Computed values

| crystal | space group | case | experiment | theory | remark | result |
|---|---|---|---|---|---|---|
| SrAg₂SiS₄ | I222 | - | SrAg2SiS4 (tetragonal, I-42m): density 4.379 g/cm³ (X-ray density) | r2SCAN+rVV10 | - | density 4.43 g/cm³; energy above competing phases -14 meV/atom; cohesive energy 4.20 eV/atom |
| Tl6HgMoP8O16F16 | C2/m | (20-1) surface | - | r2SCAN+rVV10 | perhaps lowered by a distortion | surface energy 0.33 J/m2 |
| Cu₂ThTi₂O₇ | P4₂2₁2 | - | - | DFT-HSE06 | - | net magnetic moment 0.00 μB/atom |
| Li₂BaSrGa₂N₄ | P2₁ | - | - | DFT-HSE06 | - | theoretical band gap 2.82 eV |
| CdHfO3 | Pnma | (100) surface | - | DFT-r2SCAN | - | surface energy 1.35 J/m2 |
| (101)-oriented CsTaN₂ surface | I4̄2d | - | - | r2SCAN+rVV10 | may be polar | surface energy 1.52 J/m2 |
| GaSb₅ | Cm | non-spin-polarized | - | r2SCAN+rVV10 | - | formation energy -0.03 eV/atom |
| RbNbSe₂ | P2₁/m | - | - | r2SCAN+rVV10 | - | formation energy -1.12 eV/atom |
| CsSrHf₆N₉ | C2 | - | - | DFT-r2SCAN | - | volume 15.0 Å³/atom |
| (100)-oriented Ta₂Os₅GeB₂ surface | P4/mbm | - | - | DFT-r2SCAN | - | surface energy 3.02 J/m2 |
| Sc2VRe3 | R-3m | (10-17) surface | - | DFT-r2SCAN | - | work function 3.61 eV |
| (001)-oriented ScFeGe₂ surface | Pbam | - | - | DFT-r2SCAN | - | surface energy 1.29 J/m2 |